Formula & Symmetry & Case & Functional & Remark & Result & observed \\
\hline
(010)-oriented alpha-PbO2-type tin dioxide surface & Pbcn & 5.8 Å film & PET-MAD-S 1.6 (machine-learned potential) & - & surface formation energy 1.57 J/m² & - \\
ZrWC2 & - & (11-20) film, about 9 Å thick (on the ordered crystal's own axes), with Mo for the outermost W & PW91 & - & density of states within about 0.2 eV of the Fermi energy 0.581 states/eV per atom & - \\
rutile (titanium dioxide) & - & (001) facet, 7.3 Å film & GGA-PBE & - & computed direct gap Eg,dir 1.650 eV & bulk TiO2 (rutile, P42/mnm): smallest direct gap = 3.2 eV \\
Bi3SbS2TeSe3 & Cm & sheet, 1 layer & r²SCAN+D3(BJ) & - & average distance from each atom to its closest neighbor 2.815 Å; thickness d from the bottommost to the topmost atom 7.027 Å; unit cell dimension a 4.104 Å; b lattice parameter 7.113 Å & - \\
gallium antimonide & - & (110) film, about 9 Å thick & GGA-PBE & - & ionization potential 4.55 eV & - \\
(0001)-oriented Ni3Sn-type Mg0.75Cd0.25 surface & - & 5.1 Å film & GGA-PBE & - & density of states within about 0.2 eV of the Fermi energy 0.413 states/eV per atom & - \\
PZT 50/50 & Amm2 & neutral Pb vacancy defect, 30-atom cell, from the pure elements & GGA-PBEsol & - & defect formation energy 3.86 eV & - \\
Hf2Mo2CN & Cmmm & - & GGA-PBEsol & - & unit cell dimension a 6.967 Å; b lattice parameter 7.618 Å; unit cell dimension c 3.109 Å & - \\
Cs2AgAlCl6 & Fm-3m & neutral Cs vacancy defect, 40-atom cell & r²SCAN & - & computed maximum gap around the Fermi energy 2.849 eV; computed highest occupied to lowest unoccupied eigenvalue gap 0.000 eV & - \\
(001)-oriented cadmium antimonide surface & Pbca & 8.7 Å film & PET-OMat-S (machine-learned potential) & - & surface formation energy 0.23 J/m² & - \\
In & Im-3m & (110) surface, 10.5 Å film & GGA-PBE & - & work function Φ 3.73 eV & In (I4/mmm): work function = 4.09 eV (polycrystal, photoelectric effect) \\
(10-10)-oriented ZnSiCl6 surface & R-3 & 5.3 Å film & HSE06@PBE & doubtful: the cells may differ in a second way, such as a distortion that only some of them made, so their differences needn't come from the stated change & computed direct gap Eg,dir 4.168 eV & - \\